Calculated properties

* a-InGaZnO4 (low density, 5.53 g/cc), O atom (bonded to 1 In, 1 Ga and 1 Zn at 1.83 to 2.23 Å), pristine, quenched model 3: r2SCAN with semicore states (remark: such values missed their lab check; a learned potential made the glass) ¹⁷O quadrupole coupling constant (C_Q) -3.39 MHz